When TaVMo₂S₆Se₂ in Pm is calculated with SevenNet-l3i5 (machine-learned potential) (remark: doubtful: it includes the strain energy of another functional's geometry), the ΔH_mix relative to TaMoS₃Se (R3m) and VMoS₃Se (R3m) is 1.808 meV/atom.